When intermetallic CaAuInGa (Cmc2_1, No. 36) is calculated with r²SCAN, the E_form is -0.62 eV/atom. We ran r²SCAN on the calcium copper silicide Ca3Cu3Si (C2/m, No. 12) and found that its E_form is -0.24 eV/atom. When the rubidium lanthanum protactinium selenide Rb2LaPaSe4 (P2/m, No. 10) is calculated with r2SCAN+rVV10, the E_form is -1.80 eV/atom. We ran r²SCAN on the yttrium iridium oxide Y6IrO12 (R-3, No. 148) and found that its E_form is -3.26 eV/atom. When Fr3O4At (Imm2, No. 44) is calculated with r2SCAN+rVV10, the E_form is -1.16 eV/atom. When Cu2GeF8 (C2/m, No. 12) is calculated with r2SCAN+rVV10, the E_form is -2.15 eV/atom. When intermetallic SrLa4Pd4 (I4/m, No. 87) is calculated with r²SCAN, the E_form is -0.67 eV/atom. We ran r²SCAN on the holmium iron germanide HoFeGe2 (P2_1/m, No. 11) and found that its E_form is -0.46 eV/atom. When the chromium selenide Cr2Se3 (C2/m, No. 12) is calculated with r²SCAN, the E_form is -0.78 eV/atom. In the lab, Cr2Se3 (γ) shows a formation enthalpy of -0.51138 eV/atom (298 K). We ran r²SCAN on BaMg(SeO4)2 (R-3, No. 148) and found that its E_form is -1.70 eV/atom. We ran r²SCAN on intermetallic Hf4CoNi (I422, No. 97) and found that its E_form is -0.26 eV/atom. When the lithium chromium nitride LiCrN2 (Pna2_1, No. 33) is calculated with r²SCAN, the E_form is -0.60 eV/atom. When Ti5In2 (C2/m) is calculated with r²SCAN, the E_form is -0.20 eV/atom. We ran r²SCAN on intermetallic Ba2AgIn3Ga4 (P-4m2, No. 115) and found that its E_form is -0.45 eV/atom. We ran r2SCAN+rVV10 on Sc4Bi2SbTe (P2/m, No. 10) and found that its E_form is -1.06 eV/atom. We ran r²SCAN on ScTi2Sn (Cmcm) and found that its E_form is -0.44 eV/atom. We ran r2SCAN+rVV10 on C12H8O4 (C2/c, No. 15) and found that its E_form is -0.35 eV/atom. When the yttrium iron gallium germanide Y4FeGa6Ge6 (Im-3m, No. 229) is calculated with r²SCAN, the E_form is -0.46 eV/atom. When the lanthanum nickel silicide La2NiSi (R3m, No. 160) is calculated with r²SCAN, the E_form is -0.57 eV/atom. We ran r²SCAN on V2CoB2 (P4/mbm) and found that its E_form is -0.69 eV/atom. We ran r2SCAN+U on Ba2InMoO6 (I4/mmm) and found that its E_form is -2.58 eV/atom. We ran r²SCAN on intermetallic VRuRhGa (P4mm, No. 99) and found that its E_form is -0.52 eV/atom. We ran r²SCAN on V6MoRu (Amm2) and found that its E_form is -0.19 eV/atom. When the strontium hafnium arsenide SrHfAs2 (R-3m, No. 166) is calculated with r²SCAN, the E_form is -1.33 eV/atom. When the magnesium hafnium ruthenium boride MgHf2Ru5B2 (P4/mbm, No. 127) is calculated with r²SCAN, the E_form is -0.54 eV/atom. We ran r²SCAN on Ti2Nb4C3As3 (C2/c, No. 15) and found that its E_form is -0.88 eV/atom. When Ti2NiCu (Pmm2) is calculated with r²SCAN, the E_form is -0.22 eV/atom. We ran r2SCAN+rVV10 on GeCPH6Cl3 (P1, No. 1) and found that its E_form is -0.50 eV/atom. We ran r²SCAN on SnP2O6 (Cc, No. 9) and found that its E_form is -2.11 eV/atom. We ran r2SCAN+U on the francium potassium vanadium fluoride Fr2KVF6 (R-3m, No. 166) and found that its E_form is -3.16 eV/atom. When intermetallic TiMnFe4 (F-43m, No. 216) is calculated with r²SCAN, the E_form is -0.12 eV/atom. We ran r2SCAN+rVV10 on C7H7ClN2S (P-1, No. 2) and found that its E_form is -0.09 eV/atom.